crystal & symmetry & system & method & workfunction [eV] \\
\hline
Ni$_8$Rh$_3$(113) slab & C2/m & - & r²SCAN & 4.9 \\
HfIn(201) slab & P4/mmm & - & r²SCAN & 4.0 \\
TiRhAs & Pnma & (101) surface & GGA-PBEsol & 4.0 \\
Hg$_8$In(001) slab & C2/m & - & r2SCAN+rVV10 & 4.3 \\
BaRh$_2$Ga$_3$(110) slab & Cmcm & - & r²SCAN & 2.9 \\
CeMo$_2$Si$_2$C(102) slab & P4/mmm & - & r²SCAN & 3.9 \\
tetragonal DyIr2Si2 (111) surface & P4/nmm & - & r²SCAN & 4.5 \\
Ti3Nb2C4 & C2/m & (201) surface & r²SCAN & 3.6 \\